Computed values

rhombohedral LuSc3O6 (lutetium scandium oxide) [R-3, No. 148]
functional: PET-OMat-S (machine-learned potential)
elastic stiffness c44: 56.01 GPa
Poisson's ratio νH in the Hill approximation: 0.270
longitudinal wave velocity of the polycrystalline aggregate: 6.730 km s⁻¹
transverse elastic wave velocity in the polycrystal: 3.777 km s⁻¹
θD^el: 530.8 K

Zr4Nb3 [I4/mmm]
functional: PET-OMat-S (machine-learned potential)
elastic stiffness c44: 6.78 GPa
Poisson's ratio νH in the Hill approximation: 0.458
longitudinal wave velocity of the polycrystalline aggregate: 3.889 km s⁻¹
transverse elastic wave velocity in the polycrystal: 1.084 km s⁻¹
θD^el: 134.0 K

MgLaAuGe2 [I-4m2]
functional: PET-MAD-S 1.6 (machine-learned potential)
elastic stiffness c44: 36.46 GPa
Poisson's ratio νH in the Hill approximation: 0.283
longitudinal wave velocity of the polycrystalline aggregate: 4.004 km s⁻¹
transverse elastic wave velocity in the polycrystal: 2.201 km s⁻¹
θD^el: 264.1 K

Au5Cu3 [P4/mmm]
functional: PET-OMAD-S (machine-learned potential)
elastic stiffness c44: 44.44 GPa
Poisson's ratio νH in the Hill approximation: 0.398
longitudinal wave velocity of the polycrystalline aggregate: 3.510 km s⁻¹
transverse elastic wave velocity in the polycrystal: 1.443 km s⁻¹
θD^el: 197.7 K